DFT results

When a V_Ti center in anatase (titanium dioxide) (charge 0, spin 1, about C1 symmetry, nucleus: O with 3 Ti at 1.87 to 2.15 Å, 3.53 Å from the atom with the most spin) is calculated with PBEsol on HSE06 geometries (remark: the state is in doubt), the isotropic hyperfine interaction with the oxygen-17 nucleus is -1.25 MHz, the axial component of the ¹⁷O hyperfine tensor, (A∥ − A_iso)/2 is -1.48 MHz, the e²qQ/h for ¹⁷O is -2.19 MHz and the Voronoi spin population of the atom is 0.017 electrons.
We ran hybrid DFT (HSE06) on a Ga_Al center in corundum (alumina) (charge +1, spin 1/2, about C1 symmetry, nucleus: O with 3 Al at 1.87 to 1.95 Å and 1 Ga at 2.04 Å, 2.67 Å from the atom with the most spin) and found that its isotropic hyperfine interaction with the oxygen-17 nucleus is -1.61 MHz, its axial component of the ¹⁷O hyperfine tensor, (A∥ − A_iso)/2 is -4.27 MHz, its e²qQ/h for ¹⁷O is 2.50 MHz, its electric field gradient asymmetry parameter is 0.52, its Voronoi spin population of the atom is 0.022 electrons and its PAW-sphere p spin population of the atom is 0.020 electrons.
When a Ga_Hf center in HZO (HfZrO₄) (Pc) (polar orthorhombic phase, Hf and Zr in alternate (001) planes, charge -2, spin 1/2, about C1 symmetry, nucleus: O with 2 Zr at 2.06 to 2.16 Å and 1 Hf at 2.09 Å, 2.67 Å from the atom with the most spin) is calculated with PBEsol on HSE06 geometries (remark: this charge is never the stable one), the isotropic hyperfine interaction with the oxygen-17 nucleus is -28.1 MHz, the axial component of the ¹⁷O hyperfine tensor, (A∥ − A_iso)/2 is -3.12 MHz and the Voronoi spin population of the atom is 0.040 electrons.
We ran hybrid DFT (HSE06) on a Fe_Si center in quartz (silica) (P3₂21) (charge 0, spin 2, about C2 symmetry, nucleus: O with 2 Si at 1.61 Å, 4.03 Å from the atom with the most spin, mean of 2 alike) and found that its isotropic hyperfine interaction with the oxygen-17 nucleus is -0.34 MHz, its axial component of the ¹⁷O hyperfine tensor, (A∥ − A_iso)/2 is -0.41 MHz, its e²qQ/h for ¹⁷O is -5.17 MHz, its electric field gradient asymmetry parameter is 0.28, its Voronoi spin population of the atom is 0.006 electrons and its PAW-sphere p spin population of the atom is 0.005 electrons.
When a Hfᵢ center in m-hafnium oxide (charge +1, spin 1/2, about C1 symmetry, nucleus: O with 5 Hf at 2.15 to 2.47 Å and 1 O at 2.43 Å, 2.47 Å from the atom with the most spin) is calculated with r2SCAN on HSE06 geometries (remark: in a test radical the isotropic part was over 25% off the all-electron value), the isotropic hyperfine interaction with the oxygen-17 nucleus is -15.0 MHz and the axial component of the ¹⁷O hyperfine tensor, (A∥ − A_iso)/2 is -1.41 MHz.
We ran hybrid DFT (HSE06) on the (Oᵢ + Hᵢ) complex in IGZO (InGaZnO₄) (P2/m) (Ga and Zn ordered in rows, charge 0, spin 1/2, about C1 symmetry, nucleus: O with 1 Ga at 1.82 Å and 2 Zn at 2.05 to 2.20 Å, with the most spin) (remark: this charge is never the stable one) and found that its isotropic hyperfine interaction with the oxygen-17 nucleus is -40.6 MHz, its axial component of the ¹⁷O hyperfine tensor, (A∥ − A_iso)/2 is -108 MHz, its e²qQ/h for ¹⁷O is -10.4 MHz, its electric field gradient asymmetry parameter is 0.56, its Voronoi spin population of the atom is 0.668 electrons and its net s-electron spin within the atom's projector augmented-wave sphere is 0.010 electrons.
When the (Hᵢ + V_O) complex in α-quartz germanium dioxide (charge 0, spin 1/2, about C1 symmetry, nucleus: O with 2 Ge at 1.73 to 1.79 Å, 1.79 Å from the atom with the most spin) is calculated with r2SCAN on HSE06 geometries (remark: this charge is never the stable one; in a test radical the isotropic part was over 25% off the all-electron value), the isotropic hyperfine interaction with the oxygen-17 nucleus is -114 MHz and the axial component of the ¹⁷O hyperfine tensor, (A∥ − A_iso)/2 is -12.8 MHz.
We ran hybrid DFT (HSE06) on the (V_O + F_O) complex in monoclinic zirconia (charge 0, spin 1/2, on the O site with 4 Zr at a mean 2.21 Å and the O site with 3 Zr at a mean 2.09 Å, about C1 symmetry, nucleus: O with 4 Zr at 2.13 to 2.31 Å, 3.95 Å from the atom with the most spin) and found that its isotropic hyperfine interaction with the oxygen-17 nucleus is -3.37 MHz, its axial component of the ¹⁷O hyperfine tensor, (A∥ − A_iso)/2 is -2.95 MHz, its e²qQ/h for ¹⁷O is -1.26 MHz, its electric field gradient asymmetry parameter is 0.13, its Voronoi spin population of the atom is 0.037 electrons and its PAW-sphere p spin population of the atom is 0.009 electrons.